First-principles data

At the DFT (r2SCAN) level, V_Ti⁰ in PbTi₂Ba₃O₉ in #38 (30-atom cell, from the pure elements) shows a defect formation enthalpy ΔHf of 15.7 eV.
According to rev-vdW-DF2, Sn₂NbZrTe₄Se₄ in #6 has a density of electronic states g(E) within roughly 0.4 eV on either side of the Fermi level of 0.445 states/eV per atom and a ΔH_mix relative to ZrNbSn₂Te₈ (Pm) and ZrNbSn₂Se₈ (Pm) of -2.394 meV/atom.
At the HSEsol level, Sn_Sb in CuBaSb in #194 (1 in 8) (remark: doubtful) shows a net μ_spin per cell of 0.000 μB and a largest atomic spin magnetic moment of 0.000 μB.
At the DFT (r2SCAN) level, Sc_Pt⁰ in ZnPt₂Sc in #139 (32-atom cell) shows an average outward breathing displacement of the defect's nearest neighbours of 0.035 angstrom and a displacement d_max of the most displaced host atom of 0.115 angstrom.
At the PET-MAD-S 1.6 (machine-learned potential) level, Bᵢ⁰ in GaZn₈Mg₃ in #8 (36-atom cell, from the pure elements) shows a defect formation enthalpy ΔHf of 1.6 eV.
At the DFT (r2SCAN) level, ordered MgAg₂Sn₀.₅Ge₀.₅Se₄ in #5 shows a lowest photon energy hν with α ≥ 10 μm⁻¹ of 1.876 eV, a spectral reflectance at 589 nm of 30.30 %, a n at 589 nm of 3.027, a k at 589 nm of 1.075, a n at 193 nm of 2.227 and a k at 193 nm of 1.784.
According to hybrid DFT (HSE06), Pd8AgGa2 in C2/m has a calculated band-gap energy of 0.0 eV.
At the DFT (PBEsol) level, AlMo₂Ti₃ in #123 shows a formation energy per atom of -0.2 eV/atom.
At the DFT (r2SCAN) level, V_La⁰ in InLaOSe₂ in #39 (30-atom cell, from the pure elements) shows a defect formation enthalpy ΔHf of 12.1 eV.
According to DFT (r2SCAN), Pb₂CdSn₂SeTe₄ in #38 has a cell volume per atom of 32 Å^3/atom.
According to rev-vdW-DF2, the (100) surface of La5IrGa2 in Pbam (19.8 Å film) has a density of electronic states g(E) within roughly 0.2 eV on either side of the Fermi level of 1.072 states/eV per atom.
According to MVS, Ta_W⁰ (next to 4 Ta, 1 V and 9 W) in W₄VTa in #123 (24-atom cell) has a density of electronic states g(E) within roughly 0.4 eV on either side of the Fermi level of 0.580 states/eV per atom.
According to AM05, VTa2NbC4 in R3m has a density of electronic states g(E) within roughly 0.4 eV on either side of the Fermi level of 0.404 states/eV per atom.
At the MS1 level, Pd_In⁰ (next to 12 Pd) in In₃Pd₇ in #12 (30-atom cell) shows a density of electronic states g(E) within roughly 0.4 eV on either side of the Fermi level of 0.530 states/eV per atom.
At the hybrid DFT (HSE06) level, the (101̄0) facet of Ga₂RuY₆ in #189 (20.0 Å film) shows a density of electronic states g(E) within roughly 0.2 eV on either side of the Fermi level of 0.680 states/eV per atom.
According to hybrid DFT (HSE06), V_Se⁰ (site 3 of 3) in a sheet of ordered In₀.₇₅Ga₀.₂₅Se₀.₇₅S₀.₂₅ (32-atom cell) has a calculated maximum gap around the Fermi energy of 1.740 eV and a calculated occupied-unoccupied gap of 1.740 eV.